DFT results

pristine Ru(0001), (cyclopentadienyl)tris(dimethylamido)hafnium adsorbed on a full inhibitor layer of butanethiol (bound by BuSH → C4H9S* + ½ H2; 5.7 per nm²), less one molecule per cell,, in-plane cell area 1.57 nm², pressure of the gas 10 Pa / transition-state theory on rev-vdW-DF2//r²SCAN+rVV10 (remark: not checked against measurements; with estimated vibrations) / log10(equilibrium coverage) of the molecularly adsorbed species at 250 °C, as a fraction of sites and with reactions neglected: -10.3
amorphous SiO2 with 4.1 OH per nm², carrying the product of O-H* + Ru(EtCp)(dmpd) → O-Ru(EtCp)* + Hdmpd, H2 adsorbed, 1.45 nm² cell, gas at 10 Pa / transition-state theory on optB88-vdW//r²SCAN+rVV10 (remark: not checked against measurements; one patch of a glass that a learned potential made; the precursor's own reaction is doubtful; the slab has a lower form) / log10(equilibrium coverage) of the molecularly adsorbed species at 250 °C, as a fraction of sites and with reactions neglected: -7.7
pristine W(110), Mo(CO)6 adsorbed on a full inhibitor layer of acetylacetone (enol) (bound by Hacac → C5H7O2* + ½ H2; 2.7 per nm²), less one molecule per cell,, in-plane cell area 1.48 nm², pressure of the gas 10 Pa / transition-state theory on rev-vdW-DF2//r²SCAN+rVV10 (remark: not checked against measurements; the adsorbed molecule has taken so much charge that it has all but reacted; with estimated vibrations) / log10(equilibrium coverage) of the molecularly adsorbed species at 250 °C, as a fraction of sites and with reactions neglected: 0.0
(0001) surface of β-Si3N4 with 6.0 OH and 6.0 NH groups per square nanometre, tricarbonyl(trimethylenemethane)ruthenium adsorbed on a full inhibitor layer of bis(dimethylamino)dimethylsilane (bound by SiMe2(NMe2)2 + H* → SiC4H12N* + C2H7N; 2.0 per nm²), less one molecule per cell,, in-plane cell area 1.50 nm², pressure of the gas 10 Pa / transition-state theory on HSE06-D3(BJ)//r²SCAN+rVV10 (remark: not checked against measurements; the slab has a lower form; with estimated vibrations) / log10(equilibrium coverage) of the molecularly adsorbed species at 250 °C, as a fraction of sites and with reactions neglected: -6.8
amorphous Al2O3 with 7.2 OH per nm², MoO2Cl2 adsorbed on a full inhibitor layer of ethanethiol (bound by EtSH + OH* → C2H5S* + H2O; 4.5 per nm²), less one molecule per cell,, 1.11 nm² cell, gas at 10 Pa / transition-state theory on optB88-vdW//r²SCAN+rVV10 (remark: not checked against measurements; one patch of a glass that a learned potential made; the slab has a lower form; with estimated vibrations) / log10(equilibrium coverage) of the molecularly adsorbed species at 400 °C, as a fraction of sites and with reactions neglected: -5.5